r²SCAN on r²SCAN+rVV10 geometries gives an Al atom (in CH3Al; bonded to C, and to 3 Si of the surface) of reacted AlHMe2 (split into CH4Al (on Si) and CH3 (on Si)) on clean Si(100)-p(2×2) surface with asymmetric dimers (coverage 0.85 per nm²) (remark: other products may be lower) a Q_Bader of Al (ground state) of 1.96 e, a final-state Bader charge of Al, including the core-hole charge of 1.00 e and an adsorbate's uptake of Bader electrons in response to core ionisation (overstates the charge transfer) of 1.67.
r²SCAN+rVV10 gives the reaction O-[C3H9Si]* + MoO2Cl2 → O-MoOCl2(O[C3H9Si])* at a full inhibitor layer of (dimethylamino)trimethylsilane (bound by SiMe3(NMe2) + H* → SiC3H9* + C2H7N; 2.7 per nm²) on amorphous Al2O3 with 7.2 OH per nm² (1.11 nm² cell) (remark: one patch of a glass that a learned potential made; the slab has a lower form) a Bader charge on the reacting Si atom in the transition state of 3.00 e and a Bader charge on the reacting Mo atom in the transition state of 2.58 e.
RPBE ΔSCF on r²SCAN+rVV10 geometries gives an O atom (bonded to C; accepting an H bond from N) of gaseous 4-methylamino-3-penten-2-one (Hacnac) (isolated molecule) an O 1s binding energy (referenced to the vacuum level, calibrated to one measured line) of 535.99 eV and an O 1s binding energy shift relative to O bonded to 2 H in gas-phase H2O of -3.91 eV.
PBEsol ΔSCF on r²SCAN geometries predicts that Al on Ga's site next to interstitial H in InGaZnO4 (P2/m) (Ga and Zn ordered in rows, charge +1, atom: Al with 5 O at 1.80 to 2.02 Å, part of the defect) (remark: such values missed their lab check, which had only other elements) has an Al 2p core-level shift with respect to Al_Ga in the 0 charge state of 0.61 eV.
CCSD(T)//ωB97X-D3(BJ) predicts that the AsH3⁺ + AlH + 2e⁻ fragmentation channel of gas-phase AlH(AsH3) under electron impact (remark: not checked against measurements; the neutral has a lower form) has a thermochemical onset at 0 K of 9.84 eV.
r²SCAN+rVV10 gives bis(ethylcyclopentadienyl)ruthenium adsorbed on a full inhibitor layer of butyltrihydroxysilane (bound by Si(nBu)(OH)3 → SiC4H11O3* + H*; 2.8 per nm²) on methyl-functionalized amorphous SiO2 (model of SiOCH) with 2.8 Si-CH3/nm² and 1.4 OH/nm² (1.45 nm² cell) (remark: one patch of a glass that a learned potential made; the slab may have a lower form) a closest-contact distance r_min from adsorbate H to inhibitor H of 2.25 Å, a precursor Ru height above the top non-hydrogen atom of the undisturbed layer of 0.4 Å and a net charge of the adsorbed molecule by Bader charge analysis of 0.01 e.
PBEsol gives Mo self-diffusion along the coincidence interface of Mo(001) with TiN(001) (matched at 8:9 surface cells, rotated by 45°, TiN strained by -0.7% and -0.7%) (remark: the same calculation in r2SCAN missed its lab check; an idealized interface) a Mo vacancy migration energy along [010] of 1.71 eV, a Mo vacancy migration energy along [-100] of 1.71 eV, a diffusion barrier of the Mo self-interstitial along [010] of 0.70 eV and a diffusion barrier of the Mo self-interstitial along [-100] of 0.70 eV.
DD-RSH-CAM predicts that substitutional Pb on the Sn site (Pb_{Sn}) in α-tin(II) oxide (P4/nmm) (remark: this method missed its lab check) has an only thermodynamically stable charge state of 0.00 e.
B3LYP-D4/C-PCM predicts that the third intermediate in the aqueous cleavage of the Si-O bond of Si(NH2)2(OH)-OSiH3 (a cluster model of silicon oxynitride) by water (3 further explicit waters, in pure water, associative path; at this point: adduct) has a d(Si–O) for the bond to the leaving group of 1.747 Å.
transition-state theory on r²SCAN+rVV10 predicts that the reaction P-O + H2O → P-OH + H-O of one molecule with one P-O bond in borophosphosilicate glass (Si28B6P4O75, B:P:Si = 3:2:14) (at one 1.57 Å bond picked for a low transition state, with the attacked P bonded to 4 O, and the leaving O to 1 P and 1 Si at an angle of 128° to the bond) (remark: not checked against measurements; the glass is a bond-switching model; the highest of 2 saddles; the H passes by way of another atom; a higher saddle may lie on the way; no tunnelling or back reaction) has a log10 of the frequency factor in s⁻¹ at 900 °C, zero-point term included of 12.0.
r²SCAN-D4//ωB97X-D3(BJ) gives the gas-phase dissociative electron attachment e⁻ + AlCl2(OiPr) → AlCl(OiPr)⁻ + Cl (remark: not checked against measurements) a thermochemical onset at 0 K of 3.18 eV.
HSE06 gives O-vacancy defect near the interface of an amorphous Al2O3 film on amorphous InGaZnO4 (2.5 Å into the amorphous InGaZnO4 from interface 2, at a site bonded to 1 Ga + 2 In + 1 Zn) (remark: one site in one model; one charge is only metastable; the glass itself may hold the carrier; a nearby site is lower; a lower state of another sort isn't counted; a lower structure may be missing; this method missed its lab check; includes rebonding) an unrelaxed trap level (+1 → +2, initial-state geometry) above the valence band top of amorphous InGaZnO4 of 0.87 eV, a relaxation energy after the vertical transition from charge +1 to +2 of 2.37 eV and a ΔQ (+2/+1) of 23.1 amu^½ Å.
harmonic transition-state theory on RPBE//rev-vdW-DF2 predicts that Ti(NH2)(HI)I* → Ti(NH2)I* + HI* on N/Ti-terminated TiN(100) has a decadic logarithm of the forward rate coefficient in s⁻¹ at 200 °C of 11.2, a decadic logarithm of the forward rate coefficient in s⁻¹ at 300 °C of 11.6, a decadic logarithm of the forward rate coefficient in s⁻¹ at 400 °C of 11.7 and a log10(k_rev/s⁻¹) at 300 °C, per site at unit coverages of 12.9.
ωB97X-D3(BJ) predicts that the gas-phase abstraction Cu(iPr-amd) + OH → Cu(CH3CH(CH3)NC(CH3)NC(CH3)CH3) + H2O (iPr-amd: N,N'-diisopropylacetamidinate) has a reacting C-H bond length in reactant 1 of 1.11 Å, a Mayer bond order in reactant 1 of the C–H bond involved in the reaction of 0.90, a net charge on the Cu atom in reactant 1 by Hirshfeld partitioning of 0.36 e and a q_Hirshfeld(C) at the reaction site in the first reactant of -0.01 e.
LAK on r²SCAN geometries predicts that a Ga atom (neighbours O at 1.83, 1.86 and 1.86 Å; nearest metal Ga at 3.11 Å; 1.57 Å from the defect) with the most spin in its sphere at an O vacancy (charge +1; the missing O was bonded to 2 Ga and 1 Zn; nearest metals Ga at 1.6 Å, Zn at 1.9 Å, Ga at 2.5 Å, Ga at 3.0 Å and In at 3.5 Å) in amorphous phase of In-Ga-Zn-O with 1:3:2 cation stoichiometry (remark: not checked against measurements; a learned potential made the glass; it may ionize in a larger cell; the isotropic part lacks core polarization; this form is never the stable one in HSE06) has a ⁶⁹Ga Fermi-contact hyperfine constant of 2771 MHz, a principal hyperfine parameter Aii(⁶⁹Ga), smallest by absolute value of 2697 MHz, an intermediate-magnitude ⁶⁹Ga A-tensor principal component of 2698 MHz and a gallium-69 principal hyperfine parameter A of largest magnitude of 2917 MHz.
RPBE//rev-vdW-DF2 gives CH4 on the Ru/Si-terminated CsCl-type RuSi(110) surface (remark: the same calculation in rev-vdW-DF2 missed its lab check) an adsorption energy ΔE_ads (exothermic negative) of 0.08 eV.